Simulation summary

Q: What does GGA-PBEsol give for Pb2Sn3HgS6 (Cm, monoclinic)?
A: The formation energy is -0.43 eV per atom.

Task: estimate the MACE-MPA-0 (machine-learned potential) result for MgZrGa6 (P4/mmm).
Answer: formation energy -0.25 eV per atom